Within PBEsol, the band of the bend of NH bonded to Mo and N (the lower in wavenumber of 2 such; one mode per cell) at the reacting site after the step O-MoCl4* + N2H4 → O-MoCl3(NHNH2)* + HCl (earlier: MoCl5 binds at O-H and loses Cl as HCl) on (101)-oriented alpha-cristobalite SiO2 with 4.9 Q3 Si-OH surface sites per nm² (1.6 nm² supercell) (remark: such values missed their lab check in r2SCAN+rVV10; the product may have lower forms) is found to have a harmonic wavenumber of 721 cm-1.